First-principles data

| crystal | symmetry | theory | result |
|---|---|---|---|
| CrSr2F8 | C2/m, no. 12 | r2SCAN+U | μ_Cr 1.62 μ_B |
| IrCeH6 | R-3m, no. 166 | r2SCAN | μ_Ce 0.97 μ_B |